YRh6P4 (P-6, hexagonal) | r²SCAN | nearest-neighbour Rh–P distance 2.27 Å | nearest-neighbour Y–P distance 2.92 Å
C16H19BrN2O (P-1, triclinic) | r2SCAN+rVV10 | N 2p orbital occupancy per atom 3.1 | DOS-weighted average of E − E_VBM over occupied N 2p states -5.27 eV | Br 4p orbital occupancy per atom 5.0 | DOS-weighted average of E − E_VBM over occupied Br 4p states -3.30 eV
La4As3F (Cmmm, orthorhombic) | r2SCAN+rVV10 | bare conduction-electron plasma energy Ep 3.16 eV | unscreened plasma energy (minimum over polarisation directions) 3.05 eV | lowest bulk plasmon energy 10.59 eV | opaque-surface solar absorptance α_sol 63 % | VLT (10 nm film) 55 % | hyperbolic spectral bandwidth Δ(ħω) 0.00 eV
BiWSbO6 (C2, monoclinic) | r²SCAN | Sb NQCC (absolute value) 546 MHz | Sb NQR frequency ν_NQR (highest line) 160 MHz
ZnInF4 (P1, triclinic) | r²SCAN | energy separation between the two highest valence bands 1.68 eV
Ba2RhZn3Sn4 (P-4m2, tetragonal) | r²SCAN | nearest-neighbour Rh–Sn distance 2.70 Å | nearest-neighbour Zn–Sn distance 2.70 Å | nearest-neighbour Ba–Rh distance 3.56 Å
Pd6Al5 (Immm) | r²SCAN | Pd 4d orbital occupancy per atom 9.4 | DOS-weighted average of E − EF over occupied Pd 4d states -3.89 eV | Al 3p orbital occupancy per atom 2.2 | DOS-weighted average of E − EF over occupied Al 3p states -4.20 eV
GaMoO2 (P2/c, monoclinic) | r2SCAN+U | Bader volume averaged over Ga sites 17.9 Å3 | Bader volume averaged over Mo sites 12.1 Å3 | Bader volume averaged over O sites 11.8 Å3